DFT results

spin-polarized r2SCAN+rVV10 on geometries relaxed without spin gives a short-circuited TiN(111)/Hf0.5Zr0.5O2(001)/TiN(111) capacitor with a polar Pca2_1 film and Ti-terminated electrodes (8 cation planes thick, ordered alloy, rock-salt TiN strained to fit the film, abrupt single-domain model, polarization counted from cubic fluorite, with 1 O added for each outermost cation at its top interface, polarized toward the top interface) (remark: not checked against measurements; the reference film became distorted at an interface; includes any change in the interface's reconstruction) an energy relative to the stoichiometric interface (O2 reference at 0 K, uncorrected) of -5.38 eV per O added.

RPBE on r2SCAN+rVV10 geometries gives an MFM capacitor at V = 0 (film: Pca21 Hf0.5Zr0.5O2 (001), both electrodes: W (110)) (single-domain ordered alloy film of 8 cation planes, atomically sharp contacts to bcc tungsten strained to match it, P with respect to cubic fluorite, 1/6 additional oxygen per outermost cation at the upper contact, polarized toward that contact) (remark: not checked against measurements; includes any change in the interface's reconstruction) an energy relative to the stoichiometric interface (O2 reference at 0 K, uncorrected) of -3.65 eV per O added.